Within DFT-PBEsol, Zr2HgI2Br2 (C2/m) (remark: doubtful) is found to have an electron effective mass m* of 0.53 m_0.

AsSb3Se2Te4 (R3m) was studied in r2SCAN+D3(BJ) (remark: doubtful: the gap is so narrow that the bands may be inverted), where its electron effective mass m* equals 0.22 m_0.

Within DFT-PBEsol, RbInO2 (R-3m) is found to have an electron effective mass m* of 0.28 m_0.

Na2TlAsSe4 (I-42m) was studied in DFT-HSE06, where its electron effective mass m* equals 2.39 m_0.

NaCuS (F-43m) was studied in mBEEF, where its electron effective mass m* equals 0.17 m_0.

Ag2PbTiS2Se2 (C2) was studied in MGGAC (remark: doubtful), where its electron effective mass m* equals 0.94 m_0.

Within DFT-r2SCAN, InAl4AsPSb3 (Cm) (remark: doubtful) is found to have an electron effective mass m* of 0.33 m_0.

Within DFT-r2SCAN, SnPb3Se3Te (R3m) is found to have an electron effective mass m* of 0.48 m_0.

NaLiZnTe2 (P3m1) was studied in DFT (LDA), where its electron effective mass m* equals 0.10 m_0.

Within LMBJ, Ga2BP3 (P3m1) is found to have an electron effective mass m* of 0.29 m_0.

TlHSe (P-1) was studied in HSE06+D3(BJ), where its electron effective mass m* equals 0.24 m_0.

Li5AgIn2Al4Se12 (I-4) was studied in DFT-PBEsol, where its electron effective mass m* equals 0.23 m_0.

NaLuAs2O6 (R3) was studied in DFT-r2SCAN, where its electron effective mass m* equals 0.92 m_0.

Within DFT-PBEsol, Cs2InGaH4 (Amm2) is found to have an electron effective mass m* of 0.13 m_0.

Within PBEsol+D3, Ba2MgF6 (I4/mmm) (remark: doubtful) is found to have an electron effective mass m* of 0.64 m_0.

Within DFT-r2SCAN, Mg2Pb4TeSSe4 (C2/m) is found to have an electron effective mass m* of 0.22 m_0.

MgSn2S2Se (I4/mmm) was studied in DFT-r2SCAN (remark: doubtful: two programs disagree under PBEsol), where its electron effective mass m* equals 0.30 m_0.

Pb4Zr3O10 (I4/mmm) was studied in r2SCAN+rVV10, where its electron effective mass m* equals 0.42 m_0.

Within DFT-PBEsol, Sc4InN5 (Immm) is found to have an electron effective mass m* of 0.29 m_0.

NaBSiS4 (I-4) was studied in DFT-r2SCAN (remark: doubtful), where its electron effective mass m* equals 0.70 m_0.

Within r2SCAN+D3(BJ)-ATM, BiSbO4 (P1) is found to have an electron effective mass m* of 0.99 m_0.

YScIn2N4 (P2/m) was studied in mBEEF, where its electron effective mass m* equals 0.24 m_0.

ZnIn4As4S (R3m) was studied in DFT-HSE06, where its electron effective mass m* equals 0.05 m_0.

Within HSE06+D3(BJ), K2ThI6 (P-31m) is found to have an electron effective mass m* of 1.27 m_0.

Within DFT-r2SCAN, Rb2MgSiS4 (I-42m) is found to have an electron effective mass m* of 0.32 m_0.

KRbAl2Te4 (P2/m) was studied in TASK, where its electron effective mass m* equals 0.83 m_0.

Within DFT-r2SCAN, SiTiN2O (I4mm) (remark: doubtful) is found to have an electron effective mass m* of 1.03 m_0.

Within EV93, Ba3ZnO4 (R-3c) is found to have an electron effective mass m* of 0.97 m_0.

Within M11-L, CsKPdH2 (I4mm) is found to have an electron effective mass m* of 0.53 m_0.

BeZnHgTe3 (Cc) was studied in SCAN+rVV10, where its electron effective mass m* equals 0.10 m_0.

Within DFT-r2SCAN, MgCa2F6 (P-31m) is found to have an electron effective mass m* of 0.57 m_0.

CaMnSe2O8 (C2/m) was studied in DFT-r2SCAN, where its electron effective mass m* equals 0.53 m_0.